Calculated properties

Compound, Space group, Case, Theory, Result
CuMn₄GaSe₈, "I4̄m2, #119", "neutral vacant Se site (next to 1 Cu and 3 Mn), cell size N_atoms = 28", r2SCAN, density of electronic states g(E) within roughly 0.4 eV on either side of the Fermi level 0.324 states/eV per atom; electron spin polarization in an energy window around E_F 93.11 %; net spin magnetization integrated over the cell 33.95 μ_B; largest on-site spin moment 4.211 μ_B
LaY₅As₆, "C2/m, #12", "neutral As self-interstitial, cell size N_atoms = 36", r2SCAN+SOC, density of electronic states g(E) within roughly 0.4 eV on either side of the Fermi level 0.136 states/eV per atom
Ca2PdIn8, P4/mmm, "Ti substituting for Ca, 12.5% Ti", HSE03, density of electronic states g(E) within roughly 0.4 eV on either side of the Fermi level 0.403 states/eV per atom
Ba₂Pt₃PdGa₄, "C222, #21", "neutral vacant Ga site (site 2 of 3), cell size N_atoms = 30", MVS, density of electronic states g(E) within roughly 0.4 eV on either side of the Fermi level 0.492 states/eV per atom
NbW2MoS8, Imm2, "Bi substituting for W, 1 in 4", r2SCAN+D3(BJ), density of electronic states g(E) within roughly 0.4 eV on either side of the Fermi level 0.374 states/eV per atom
Mo₂CrPtN, "P4/mmm, #123", "neutral antisite Mo on the Pt sublattice, cell size N_atoms = 30", PBEsol, density of electronic states g(E) within roughly 0.4 eV on either side of the Fermi level 0.873 states/eV per atom; electron spin polarization in an energy window around E_F 1.21 %; net spin magnetization integrated over the cell 4.938 μ_B; largest on-site spin moment 1.285 μ_B
Sc₄Ru₈Ga₂AlIn, "I4/mmm, #139", -, PBEsol, density of electronic states g(E) within roughly 0.4 eV on either side of the Fermi level 1.029 states/eV per atom; ΔE_mix vs. P4/mmm Sc₂Ru₄GaAl and P4/mmm Sc₂Ru₄GaIn -0.908 meV atom⁻¹
La2Au4ZnGa3, P-4m2, "In substituting for Ga (5-fold site), 1 in 12", r2SCAN+SOC, density of electronic states g(E) within roughly 0.4 eV on either side of the Fermi level 0.521 states/eV per atom